Relaxed structures from a DFT study of the Sb vacancy at the Al core of the 30° Shockley partial in AlSb (F-43m)

They can include metastable forms and reference structures, such as a clean host or a free molecule. Learned potentials proposed many of the starting structures, and made any amorphous part.

The defect in the dipole's cell (Al288Sb287, charge +3), relaxed in r2SCAN:
575
Lattice="23.3494 -21.4254 1.0394 22.1577 21.4254 -0.9375 0 0 17.4789" pbc="T T T"
Sb 13.605 10.239 -0.414
Al 31.302 11.132 -0.311
Al 16.133 11.159 -0.314
Sb 16.143 13.869 -0.345
Sb 18.732 6.696 -0.22
Sb 26.322 6.679 -0.155
Al 21.261 7.577 -0.174
Al 28.832 7.573 -0.201
Sb 28.792 10.239 -0.227
Sb 21.223 10.254 -0.21
Al 23.75 11.134 -0.191
Sb 23.742 13.81 -0.173
Al 18.693 14.729 -0.217
Al 26.265 14.693 -0.19
Sb 18.738 17.418 -0.156
Sb 23.892 3.12 -0.065
Al 18.809 4.022 -0.132
Al 26.402 4.009 -0.073
Sb 26.281 17.368 -0.12
Al 21.294 18.302 -0.096
Sb 14.12 -0.479 0.141
Sb 21.535 -0.43 0.079
Sb 29.199 -0.437 0.14
Al 16.581 0.464 0.057
Al 24.055 0.452 0.08
Al 31.722 0.469 0.143
Al 21.664 -3.1 0.195
Al 14.14 -3.158 0.3
Al 29.286 -3.111 0.289
Sb 34.355 -4.02 0.412
Al 11.681 -6.851 0.501
Al 34.405 -6.742 0.513
Sb 11.706 -4.223 0.506
Sb 9.137 -7.636 0.645
Al 36.949 -3.618 0.651
Al 6.631 -3.154 0.762
Sb 6.669 -0.46 0.917
Al 4.217 0.485 1.017
Sb 44.765 -0.438 1.109
Al 42.248 0.477 1.143
Al 35.764 0.695 1.266
Sb 4.599 3.138 1.309
Al 7.172 4.002 1.389
Sb 7.231 6.681 1.492
Al 37.627 4.355 1.665
Sb 37.631 6.96 1.683
Al 9.785 7.527 1.7
Sb 12.441 3.074 1.825
Sb 35.22 3.263 1.823
Al 12.336 11.134 1.752
Sb 14.912 6.681 1.863
Al 17.443 7.585 1.942
Al 32.593 7.641 1.876
Sb 17.416 10.272 1.886
Sb 32.577 10.295 1.87
Sb 10.42 -0.661 1.99
Al 14.972 4.003 1.954
Al 30.173 4.03 2.044
Sb 22.533 6.687 2.023
Sb 30.106 6.699 1.983
Al 25.054 7.569 2.026
Sb 25.011 10.242 1.995
Al 19.951 11.149 1.964
Al 27.53 11.123 1.965
Sb 19.954 13.833 1.972
Sb 27.514 13.793 1.982
Al 22.489 14.712 2.014
Sb 20.092 3.13 2.078
Sb 27.681 3.118 2.119
Al 22.614 4.015 2.105
Sb 22.528 17.391 2.085
Al 25.06 18.288 2.086
Sb 33.304 -0.372 2.24
Al 22.931 -17.367 2.348
Sb 17.754 -0.432 2.3
Sb 25.36 -0.439 2.275
Al 12.814 0.448 2.257
Al 20.267 0.463 2.261
Al 27.874 0.452 2.279
Sb 20.409 -18.285 2.402
Sb 22.994 -14.693 2.441
Sb 22.949 -3.986 2.388
Al 17.886 -3.103 2.409
Al 25.471 -3.109 2.403
Al 25.526 -13.808 2.45
Al 18.015 -13.71 2.514
Sb 17.998 -11.057 2.539
Sb 25.553 -11.128 2.484
Al 20.518 -10.196 2.487
Al 28.087 -10.248 2.533
Sb 28.09 -7.561 2.506
Sb 20.486 -7.531 2.47
Al 23.008 -6.657 2.456
Sb 15.381 -4.008 2.502
Sb 30.618 -3.977 2.494
Al 15.423 -6.679 2.554
Al 30.625 -6.675 2.587
Al 10.389 -3.274 2.616
Al 33.152 -3.052 2.581
Sb 33.156 -11.199 2.688
Al 12.936 -10.249 2.688
Sb 12.92 -7.593 2.716
Sb 35.696 -7.587 2.734
Al 7.872 -6.76 2.845
Al 38.23 -6.696 2.883
Sb 7.875 -4.094 2.898
Sb 38.282 -3.952 2.926
Al 8.134 0.454 2.992
Al 38.397 0.734 3.001
Al 40.851 -3.062 3.058
Sb 3.022 -0.454 3.2
Al 0.528 0.476 3.233
Sb 40.882 -0.368 3.274
Sb 8.493 3.076 3.56
Sb 38.812 3.277 3.759
Al 11.075 3.9 3.942
Sb 11.071 6.605 3.915
Al 36.365 7.697 3.906
Al 33.894 4.074 4.038
Sb 33.883 6.737 4.02
Al 13.607 7.537 4.024
Sb 13.606 10.235 3.96
Sb 16.153 13.846 4.047
Sb 18.724 6.694 4.146
Sb 28.8 10.248 4.146
Al 16.136 11.146 4.058
Al 31.312 11.145 4.072
Al 18.692 14.732 4.149
Sb 16.265 3.12 4.181
Sb 31.441 3.123 4.231
Al 18.799 4.015 4.24
Sb 26.328 6.685 4.216
Al 21.255 7.578 4.195
Al 28.839 7.579 4.17
Sb 21.22 10.257 4.156
Al 23.749 11.139 4.178
Sb 23.747 13.818 4.194
Al 26.274 14.704 4.179
Sb 18.73 17.421 4.209
Sb 26.315 17.384 4.247
Sb 23.9 3.124 4.303
Al 26.409 4.014 4.292
Al 21.279 18.304 4.274
Sb 21.57 -0.432 4.441
Sb 29.233 -0.447 4.445
Al 24.079 0.456 4.441
Al 31.771 0.475 4.382
Sb 24.159 -18.281 4.522
Al 26.701 -17.383 4.54
Al 16.422 0.458 4.453
Al 19.185 -17.317 4.585
Sb 26.775 -14.707 4.636
Al 21.754 -13.777 4.634
Sb 24.275 -7.552 4.647
Sb 19.161 -3.993 4.591
Sb 26.764 -3.999 4.602
Al 21.673 -3.103 4.563
Al 29.295 -3.121 4.648
Sb 13.886 -0.458 4.566
Sb 19.23 -14.652 4.677
Al 29.317 -13.833 4.706
Sb 21.764 -11.104 4.668
Sb 29.351 -11.148 4.729
Al 16.726 -10.213 4.74
Al 24.291 -10.228 4.666
Sb 16.701 -7.55 4.725
Al 19.217 -6.661 4.658
Al 26.804 -6.678 4.677
Al 14.097 -3.126 4.677
Al 31.891 -10.277 4.847
Sb 31.902 -7.578 4.793
Sb 34.455 -3.956 4.799
Sb 14.206 -11.09 4.855
Al 11.62 -6.674 4.885
Al 34.432 -6.668 4.894
Sb 11.583 -3.98 4.892
Sb 9.129 -7.613 5.024
Al 6.69 -3.161 5.128
Al 36.992 -3.085 5.121
Sb 6.931 -0.475 5.23
Sb 37.325 -0.389 5.259
Al 4.397 0.455 5.351
Sb 44.732 -0.436 5.475
Al 42.236 0.506 5.504
Sb 4.624 3.124 5.67
Al 7.186 3.993 5.74
Sb 7.24 6.676 5.849
Al 37.638 4.177 5.996
Sb 37.633 6.82 6.053
Al 9.789 7.53 6.062
Al 12.334 11.145 6.12
Al 35.134 0.713 6.15
Sb 12.399 3.047 6.218
Sb 14.9 6.66 6.237
Al 32.618 7.573 6.246
Sb 32.586 10.244 6.232
Sb 35.136 3.312 6.268
Al 14.949 3.976 6.334
Sb 30.112 6.683 6.348
Al 17.435 7.568 6.313
Sb 17.415 10.255 6.258
Al 19.948 11.146 6.331
Al 27.526 11.119 6.337
Sb 19.952 13.831 6.339
Sb 20.097 3.131 6.444
Al 30.173 4.015 6.425
Sb 22.533 6.689 6.391
Al 25.054 7.568 6.396
Sb 25.007 10.241 6.365
Sb 27.503 13.789 6.358
Al 22.487 14.714 6.38
Sb 22.527 17.394 6.448
Al 25.06 18.293 6.444
Sb 27.682 3.107 6.483
Al 22.618 4.016 6.472
Sb 17.78 -0.439 6.606
Sb 25.372 -0.443 6.633
Al 27.897 0.443 6.62
Al 20.285 0.463 6.599
Sb 20.381 -18.263 6.749
Al 22.913 -17.367 6.714
Sb 32.881 -0.466 6.71
Sb 22.987 -14.694 6.808
Al 25.518 -13.808 6.821
Sb 20.478 -7.545 6.845
Al 23 -6.666 6.826
Sb 15.382 -4.018 6.844
Sb 22.944 -3.993 6.759
Al 17.886 -3.109 6.765
Al 25.465 -3.116 6.766
Al 12.662 0.43 6.809
Al 17.997 -13.752 6.883
Sb 17.986 -11.09 6.915
Sb 25.545 -11.131 6.854
Al 28.079 -10.259 6.904
Al 20.506 -10.214 6.86
Sb 28.074 -7.578 6.876
Al 15.426 -6.687 6.912
Sb 30.581 -4.017 6.869
Al 33.12 -3.146 6.949
Al 12.927 -10.253 7.04
Sb 12.918 -7.599 7.018
Al 30.606 -6.703 6.957
Sb 33.158 -11.197 7.054
Sb 35.7 -7.579 7.103
Al 7.861 -6.767 7.231
Al 10.361 -3.273 7.196
Al 38.236 -6.694 7.265
Sb 7.849 -4.106 7.309
Sb 38.293 -3.999 7.291
Al 40.847 -3.112 7.454
Sb 3.054 -0.445 7.5
Al 7.97 0.479 7.549
Al 0.55 0.476 7.561
Al 38.567 0.555 7.582
Sb 41.027 -0.432 7.689
Sb 10.351 -0.655 7.806
Sb 8.449 3.104 7.951
Sb 38.808 3.177 8.13
Al 11.047 3.914 8.324
Sb 11.058 6.613 8.286
Al 36.37 7.659 8.268
Sb 13.604 10.232 8.324
Sb 33.881 6.717 8.439
Al 13.6 7.537 8.392
Al 16.138 11.133 8.431
Al 31.309 11.109 8.43
Sb 16.159 13.822 8.417
Sb 16.286 3.118 8.548
Al 33.882 4.051 8.537
Sb 18.73 6.698 8.516
Al 28.839 7.559 8.542
Sb 28.794 10.227 8.512
Sb 21.216 10.261 8.528
Al 23.744 11.139 8.549
Al 18.696 14.714 8.529
Sb 31.412 3.131 8.633
Al 18.81 4.023 8.606
Sb 26.327 6.671 8.583
Al 21.258 7.582 8.565
Sb 23.731 13.817 8.568
Al 26.255 14.698 8.551
Sb 18.748 17.396 8.599
Sb 26.267 17.374 8.623
Sb 23.897 3.115 8.671
Al 26.409 3.999 8.665
Al 21.293 18.297 8.654
Sb 21.549 -0.432 8.813
Al 24.076 0.447 8.809
Al 16.579 0.462 8.797
Sb 24.155 -18.282 8.882
Al 26.7 -17.391 8.898
Al 21.663 -3.104 8.932
Sb 14.117 -0.48 8.882
Sb 29.123 -0.465 8.855
Al 31.601 0.483 8.874
Al 19.165 -17.349 8.958
Sb 19.221 -14.681 9.048
Sb 26.776 -14.715 8.997
Al 21.743 -13.795 9.004
Sb 21.755 -11.123 9.038
Al 24.28 -10.242 9.036
Sb 24.262 -7.568 9.017
Al 19.203 -6.664 9.029
Al 26.788 -6.693 9.045
Sb 19.146 -3.991 8.962
Sb 26.736 -4.017 8.97
Al 14.138 -3.16 9.043
Al 29.259 -3.14 9.018
Al 29.32 -13.848 9.07
Sb 29.35 -11.162 9.097
Al 16.713 -10.223 9.11
Sb 16.685 -7.555 9.098
Sb 14.193 -11.104 9.219
Al 31.888 -10.286 9.216
Sb 31.898 -7.589 9.162
Sb 34.462 -3.953 9.18
Al 11.677 -6.852 9.253
Al 34.426 -6.663 9.258
Sb 11.703 -4.224 9.252
Sb 9.137 -7.654 9.385
Al 6.619 -3.15 9.503
Al 37.037 -3.102 9.476
Sb 6.646 -0.457 9.662
Sb 37.305 -0.428 9.714
Al 4.185 0.483 9.769
Sb 44.819 -0.445 9.858
Al 42.327 0.483 9.906
Sb 4.584 3.134 10.053
Al 7.16 3.997 10.13
Sb 7.224 6.675 10.233
Al 37.609 4.097 10.382
Sb 37.633 6.753 10.412
Al 9.778 7.521 10.438
Al 12.329 11.131 10.485
Sb 12.439 3.073 10.563
Sb 14.911 6.677 10.601
Al 32.609 7.599 10.631
Sb 17.419 10.258 10.635
Sb 32.582 10.262 10.609
Sb 10.411 -0.657 10.73
Sb 35.158 3.127 10.696
Al 14.971 4.001 10.693
Sb 30.109 6.686 10.731
Al 17.444 7.575 10.685
Sb 25.009 10.238 10.73
Al 19.95 11.15 10.711
Al 27.528 11.118 10.701
Sb 19.951 13.834 10.728
Sb 27.509 13.79 10.717
Sb 20.095 3.128 10.816
Al 22.618 4.01 10.843
Al 30.162 4.018 10.827
Sb 22.533 6.685 10.759
Al 25.055 7.564 10.763
Al 22.484 14.716 10.763
Sb 22.518 17.395 10.844
Al 25.05 18.29 10.836
Sb 27.673 3.106 10.867
Sb 17.761 -0.435 11.037
Sb 25.354 -0.449 11.021
Al 12.808 0.448 10.996
Al 27.869 0.44 11.04
Al 20.276 0.46 10.997
Sb 20.385 -18.275 11.123
Al 22.913 -17.378 11.085
Sb 22.938 -4 11.126
Al 17.887 -3.107 11.149
Al 25.459 -3.121 11.141
Sb 32.863 -0.472 11.071
Sb 22.986 -14.704 11.178
Al 25.517 -13.823 11.188
Sb 25.537 -11.146 11.222
Al 20.498 -10.227 11.226
Sb 20.473 -7.556 11.209
Sb 28.056 -7.594 11.243
Al 22.994 -6.673 11.194
Sb 15.382 -4.015 11.241
Sb 30.537 -4.041 11.229
Al 35.311 0.489 11.222
Al 17.985 -13.778 11.25
Sb 17.979 -11.112 11.278
Al 28.069 -10.273 11.269
Al 15.422 -6.687 11.295
Al 30.584 -6.722 11.316
Al 33.053 -3.142 11.289
Sb 33.151 -11.207 11.426
Al 12.938 -10.271 11.439
Al 10.382 -3.27 11.355
Sb 12.921 -7.61 11.46
Sb 35.692 -7.598 11.464
Al 7.867 -6.761 11.576
Al 38.232 -6.726 11.63
Sb 7.87 -4.095 11.633
Sb 38.292 -4.044 11.65
Al 8.123 0.455 11.731
Al 40.843 -3.139 11.834
Sb 2.991 -0.452 11.969
Al 0.482 0.466 12.028
Al 38.638 0.49 11.979
Sb 41.081 -0.468 12.082
Sb 8.488 3.075 12.299
Sb 38.832 3.135 12.516
Al 36.387 7.61 12.629
Al 11.072 3.897 12.681
Sb 11.067 6.6 12.653
Sb 13.604 10.227 12.693
Al 33.897 4.068 12.848
Sb 33.879 6.728 12.805
Al 13.604 7.531 12.762
Al 16.137 11.125 12.809
Al 31.306 11.149 12.794
Sb 16.159 13.818 12.786
Sb 16.266 3.119 12.919
Sb 18.726 6.689 12.889
Al 21.256 7.574 12.934
Al 28.836 7.575 12.913
Sb 28.797 10.246 12.881
Sb 21.222 10.253 12.897
Al 23.75 11.135 12.916
Sb 23.75 13.814 12.934
Al 18.689 14.724 12.917
Al 26.275 14.702 12.917
Sb 23.899 3.119 13.045
Sb 31.435 3.116 13.011
Al 18.801 4.012 12.979
Al 26.408 4.008 13.042
Sb 26.327 6.68 12.954
Sb 18.72 17.415 13.003
Sb 26.317 17.381 12.986
Al 21.266 18.304 13.041
Sb 21.572 -0.437 13.183
Al 16.425 0.457 13.188
Al 24.081 0.451 13.191
Sb 24.132 -18.289 13.271
Al 19.164 -17.352 13.332
Al 26.68 -17.395 13.286
Sb 19.16 -4.001 13.331
Sb 26.739 -4.013 13.346
Al 21.672 -3.109 13.304
Sb 13.888 -0.458 13.301
Sb 29.166 -0.454 13.261
Al 31.681 0.461 13.272
Sb 19.224 -14.683 13.418
Sb 26.761 -14.72 13.378
Al 21.744 -13.796 13.372
Al 29.304 -13.849 13.447
Sb 21.753 -11.122 13.408
Al 24.279 -10.241 13.404
Sb 24.261 -7.565 13.387
Al 19.213 -6.672 13.397
Al 26.788 -6.691 13.416
Al 14.097 -3.126 13.412
Al 29.263 -3.13 13.393
Sb 29.333 -11.169 13.468
Al 16.723 -10.235 13.476
Sb 16.7 -7.568 13.463
Sb 31.863 -7.618 13.526
Sb 34.354 -4.036 13.51
Sb 36.645 -0.385 13.519
Sb 14.22 -11.159 13.584
Al 31.871 -10.306 13.585
Al 11.618 -6.671 13.616
Al 34.385 -6.721 13.613
Sb 11.583 -3.977 13.626
Al 36.844 -3.071 13.661
Sb 9.126 -7.61 13.752
Al 6.691 -3.161 13.865
Sb 6.93 -0.476 13.972
Al 4.394 0.452 14.099
Sb 44.661 -0.435 14.303
Al 42.135 0.503 14.378
Sb 4.622 3.121 14.41
Al 7.184 3.991 14.479
Sb 7.237 6.673 14.59
Al 37.621 4.091 14.749
Sb 37.655 6.755 14.798
Al 9.787 7.524 14.802
Al 12.334 11.13 14.854
Sb 12.401 3.047 14.956
Sb 35.153 3.216 15.043
Sb 14.9 6.66 14.976
Al 32.594 7.631 14.973
Sb 17.417 10.251 15.008
Sb 32.575 10.288 14.964
Al 14.951 3.976 15.072
Sb 22.533 6.686 15.13
Sb 30.107 6.69 15.095
Al 17.436 7.565 15.058
Al 25.053 7.567 15.133
Sb 25.009 10.239 15.102
Al 19.952 11.138 15.077
Al 27.527 11.12 15.072
Sb 19.96 13.822 15.091
Sb 27.507 13.788 15.094
Al 22.494 14.707 15.124
Sb 20.096 3.129 15.184
Sb 27.682 3.113 15.239
Al 22.616 4.013 15.212
Al 30.177 4.02 15.187
Sb 22.538 17.386 15.193
Al 25.069 18.29 15.186
Sb 17.779 -0.439 15.343
Al 20.283 0.462 15.337
Sb 25.357 -0.443 15.402
Al 27.874 0.448 15.416
Sb 20.354 -18.267 15.52
Al 22.898 -17.378 15.472
Sb 22.943 -3.995 15.504
Al 17.887 -3.109 15.502
Al 25.465 -3.115 15.517
Sb 33.065 -0.4 15.498
Al 12.669 0.431 15.546
Sb 22.977 -14.702 15.553
Al 17.997 -13.766 15.62
Al 25.509 -13.813 15.562
Sb 25.539 -11.135 15.593
Al 28.073 -10.261 15.642
Al 20.504 -10.22 15.599
Sb 28.068 -7.577 15.615
Sb 20.477 -7.549 15.586
Al 15.427 -6.686 15.644
Al 22.999 -6.669 15.569
Sb 15.383 -4.016 15.579
Sb 30.569 -4.006 15.606
Al 33.09 -3.086 15.641
Sb 17.985 -11.101 15.654
Al 12.932 -10.254 15.748
Sb 12.922 -7.6 15.741
Al 30.599 -6.697 15.686
Sb 33.154 -11.205 15.792
Sb 35.686 -7.594 15.823
Al 35.57 0.67 15.762
Sb 38.241 -3.929 15.878
Al 10.365 -3.271 15.93
Al 7.864 -6.766 15.963
Al 38.211 -6.68 15.96
Sb 7.854 -4.105 16.043
Al 40.795 -3.061 16.219
Sb 3.056 -0.449 16.25
Al 0.552 0.471 16.323
Al 7.983 0.48 16.283
Sb 10.361 -0.655 16.543
Sb 40.653 -0.372 16.544
Sb 8.456 3.106 16.688
Sb 38.783 3.268 17.002
Sb 11.062 6.616 17.026
Al 36.371 7.706 16.964
Al 11.053 3.916 17.063
Al 13.604 7.54 17.133
Al 33.903 4.177 17.18
Sb 33.869 6.818 17.156
Sb 16.285 3.119 17.288
Sb 31.468 3.134 17.369
Al 38.231 0.693 17.499
Sb 24.162 -18.286 17.628
Al 26.705 -17.389 17.639
Al 19.181 -17.342 17.747
Sb 26.774 -14.714 17.738
Al 21.745 -13.79 17.748
Sb 19.147 -3.985 17.702
Sb 26.76 -4 17.717
Sb 19.217 -14.67 17.798
Al 29.318 -13.85 17.81
Sb 29.343 -11.164 17.836
Sb 21.76 -11.115 17.779
Al 16.72 -10.204 17.842
Al 24.286 -10.234 17.777
Sb 24.273 -7.558 17.759
Sb 16.689 -7.539 17.833
Al 19.207 -6.655 17.766
Al 26.801 -6.679 17.789
Sb 14.196 -11.065 17.936
Sb 31.871 -7.605 17.898
Al 31.882 -10.302 17.955
